Calculations on a neutral Rh vacancy in Sc3Rh2Ag [P4/mmm] (24-atom cell, from the pure elements) with HSE06 (remark: doubtful: it includes the strain energy of another functional's geometry) yield a formation enthalpy of 3.08 eV. With vdW-DF-cx, we obtain for a neutral Ge-on-Si antisite (site 2 of 8) in Sn3Ge3Si8 [P1] (42-atom cell, from the pure elements) (remark: doubtful: it includes the strain energy of another functional's geometry) a formation enthalpy of 0.00 eV. Calculations on a neutral indium antisite on the lanthanum site (14-fold site) in In3La10Sb3 [P-62m] (relative to the pure elements, supercell of 32 atoms) with LDA (remark: doubtful: it includes the strain energy of another functional's geometry) yield a formation enthalpy of 0.58 eV. With HSE06, we obtain for a neutral zinc antisite on the mercury site (next to 3 Se and 1 Te) in Zn4Hg2SeTe5 [P3m1] (relative to the pure elements, supercell of 48 atoms) a formation enthalpy of -0.82 eV. With MACE-MPA-0+D3(BJ) (machine-learned potential), we obtain for a neutral tellurium antisite on the indium site (site 4 of 4) in ordered In0.5Ga0.5Se0.875Te0.125 [P1] (relative to the pure elements, supercell of 32 atoms) a formation enthalpy of 1.93 eV. With LDA, we obtain for a neutral magnesium antisite on the indium site (next to 3 Ca and 6 Mg) in InMgCa [P31m] (relative to the pure elements, supercell of 27 atoms) (remark: doubtful: it includes the strain energy of another functional's geometry) a formation enthalpy of 1.03 eV. Calculations on a neutral Mn vacancy in CrMn2Ga [Fm-3m] (32-atom cell, from the pure elements) with r2SCAN (remark: doubtful) yield a formation enthalpy of -3.13 eV. Calculations on the neutral rubidium vacancy (7-fold site) in AgRb2PS4 [P-1] (relative to the pure elements, supercell of 32 atoms) with optB88-vdW (remark: doubtful: it includes the strain energy of another functional's geometry) yield a formation enthalpy of 3.99 eV. Calculations on the neutral scandium self-interstitial in ordered YSc1.5In0.5N3 [Pmm2] (relative to the pure elements, supercell of 24 atoms) with r2SCAN yield a formation enthalpy of 4.87 eV. Calculations on a neutral phosphorus antisite on the aluminum site (next to 4 P) in Al3In4P4As3 [P1] (relative to the pure elements, supercell of 28 atoms) with rev-vdW-DF2 (remark: doubtful: it includes the strain energy of another functional's geometry) yield a formation enthalpy of 2.99 eV. Calculations on a neutral Ir-on-Pd antisite (4-fold site) in Ca2IrPd3Ga4 [P-4m2] (30-atom cell, from the pure elements) with PET-OMAD-S (machine-learned potential) yield a formation enthalpy of 0.55 eV. Calculations on a neutral phosphorus antisite on the iridium site in IrPTe [P213] (relative to the pure elements, supercell of 24 atoms) with r2SCAN yield a formation enthalpy of 3.56 eV. With PET-OMAD-S (machine-learned potential), we obtain for the neutral platinum vacancy (12-fold site) in AlPdPt2 [Fmmm] (relative to the pure elements, supercell of 32 atoms) (remark: doubtful) a formation enthalpy of 1.72 eV. Calculations on a neutral gallium antisite on the germanium site in GaYGe [P3m1] (relative to the pure elements, supercell of 24 atoms) with PBEsol yield a formation enthalpy of -0.12 eV. Calculations on a neutral Cu vacancy (site 4 of 4) in Au5Cu7 [C2/m] (36-atom cell, Au-rich) with r²SCAN+rVV10 (remark: doubtful: it includes the strain energy of another functional's geometry) yield a formation enthalpy of 0.86 eV. Calculations on the neutral bismuth self-interstitial in Bi2Sr4O [P21/m] (relative to the pure elements, supercell of 28 atoms) with SevenNet-l3i5+D3(BJ) (machine-learned potential) (remark: doubtful: it relaxed to a cell whose proportions differ from the given one's by over 8%) yield a formation enthalpy of 0.14 eV. Calculations on the neutral selenium vacancy (next to 4 Zn) in Zn2MgSe3 [I-4m2] (relative to the pure elements, supercell of 30 atoms) with r2SCAN yield a formation enthalpy of 4.01 eV. With PET-OMat-S+D3(BJ) (machine-learned potential), we obtain for the neutral tellurium vacancy in Zn3S2Te [Imm2] (relative to the pure elements, supercell of 30 atoms) a formation enthalpy of 2.54 eV. Calculations on the neutral tungsten vacancy (site 3 of 3) in W3V2CN4 [P3m1] (relative to the pure elements, supercell of 40 atoms) with BEEF-vdW (remark: doubtful: it includes the strain energy of another functional's geometry) yield a formation enthalpy of -1.85 eV. Calculations on a neutral interstitial hydrogen atom in TaHf4Se10 [C2/m] (relative to the pure elements, supercell of 30 atoms) with r²SCAN+rVV10 yield a formation enthalpy of 0.63 eV. With r2SCAN, we obtain for the neutral tantalum vacancy (next to 12 Pd) in Au2Pd7Ta3 [I4/mmm] (relative to the pure elements, supercell of 24 atoms) a formation enthalpy of 3.19 eV. Calculations on the neutral selenium vacancy (next to 1 Cu, 1 Sc and 2 Zr) in ZrCuScSe4 [Imma] (relative to the pure elements, supercell of 28 atoms) with GAM (remark: doubtful: it includes the strain energy of another functional's geometry) yield a formation enthalpy of 2.65 eV. With r2SCAN, we obtain for the neutral manganese vacancy in MnMoF5 [C2/c] (relative to the pure elements, supercell of 28 atoms) (remark: doubtful: it includes the strain energy of another functional's geometry) a formation enthalpy of 3.24 eV. Calculations on a neutral rhodium antisite on the sulfur site in PbInRh3S2 [R-3m] (relative to the pure elements, supercell of 28 atoms) with PET-OMAD-S (machine-learned potential) yield a formation enthalpy of 2.82 eV.